DFT results

Calculations on a surface Zr atom (bonded to 6 O, and to Si of the adsorbate; 1.1 Å below the adsorbate-free surface's top heavy atom) beside the adsorbed product of the step SiCl3* → SiCl2* + Cl* (earlier: Si2Cl6 dissociates at its bond to SiCl3; SiCl3 = trichlorosilyl) on clean monoclinic ZrO2(-111) surface (coverage 0.75 per nm²) with HSE06 ΔSCF on r2SCAN+rVV10 geometries (remark: its lab check passed, but had no case like this; the product may have lower forms; less sure for a transition metal in a compound) yield an E_B(Zr 3d5/2) − E_B(substrate Zr 3d5/2) of -0.49 eV.